CoPSe in P21/c, Si substituting for P, 1 in 8
functional: PBEsol
substitution energy: 0.61 eV

intermetallic Ni3Au5 in Cmmm, cadmium on the gold site (site 1 of 3), 1-in-20 replacement
functional: GAM
remark: doubtful: it includes the strain energy of another functional's geometry
substitution energy: -0.50 eV

SrNi3Al2 in P6/mmm, In substituting for Al, 1 in 12
functional: HSE06
substitution energy: 0.83 eV

copper zinc tin sulfide Cu2ZnSnS4 in I-42m, platinum on the tin site, 1-in-4 replacement
functional: r2SCAN
substitution energy: 1.78 eV

A15 Mo3Ge in Pm-3n, tungsten on the molybdenum site, 1-in-24 replacement
functional: HSE06
substitution energy: 0.44 eV

L12 Cu3Au, scandium on the gold site, 1-in-8 replacement
functional: r2SCAN
remark: doubtful
substitution energy: -0.28 eV

RuAsSe in P21, Bi substituting for As (site 1 of 2), 1 in 12
functional: r²SCAN+D3(BJ)-ATM
remark: doubtful: it includes the strain energy of another functional's geometry
substitution energy: 1.47 eV

Bi2Pt2O7 in Fd-3m, Cr substituting for Pt, 1 in 8
functional: MS0
remark: doubtful: it includes the strain energy of another functional's geometry
substitution energy: -4.36 eV

YAlN2 in Pna21, Ga substituting for Y, 1 in 8
functional: LDA
remark: doubtful: it includes the strain energy of another functional's geometry
substitution energy: 2.34 eV

tantalum vanadium oxide TaVO5 in Pnma, palladium on the vanadium site, 1-in-4 replacement
functional: r2SCAN
substitution energy: 11.61 eV

Ti3B2 in P4/mbm, V substituting for Ti (12-fold site), 1 in 18
functional: LDA
remark: doubtful: it includes the strain energy of another functional's geometry
substitution energy: -0.18 eV

BiAgSBr2 in Cmcm, chlorine on the sulfur site, 1-in-6 replacement
functional: HSE06+D3(BJ)
remark: doubtful: it includes the strain energy of another functional's geometry
substitution energy: 0.58 eV

NiAs-type AlP, ruthenium on the aluminum site, 1-in-18 replacement
functional: r2SCAN
substitution energy: 0.14 eV

cadmium arsenide CdAs2 in I4_122, niobium on the cadmium site, 1-in-8 replacement
functional: AM05
remark: doubtful: it includes the strain energy of another functional's geometry
substitution energy: 1.90 eV

D024 Pd3Ti in P6_3/mmc, arsenic on the titanium site (site 2 of 2), 1-in-12 replacement
functional: PET-OMat-S (machine-learned potential)
substitution energy: 1.83 eV

zirconium niobium oxide Zr3NbO in R-3m, nitrogen on the oxygen site, 1-in-7 replacement
functional: SevenNet-l3i5 (machine-learned potential)
substitution energy: 2.23 eV